| formula | symmetry | system | functional | remark | result |
|---|---|---|---|---|---|
| TiTaCu intermetallic | P4/nmm | (100) slab, 6.4 Å thin film | HSE06 hybrid DFT | doubtful: it includes the strain energy of another functional's geometry | surface energy 2.32 J m-2 |
| HfTiSe4 | Imma | (110) surface, 5.2 Å film | HSE06 hybrid DFT | - | theoretical VBM–CBM gap 1.56 eV |
| HfZrAg2 | P4mm | (110) surface, 7.3 Å film | v2-sregTM | - | DOS within ~0.2 eV of EF 0.901 states/eV per atom |
| thallium palladium fluoride (TlPdF3) | Pm-3m | - | HSE06 hybrid DFT | - | DOS within ~0.4 eV of EF 0.225 states/eV per atom |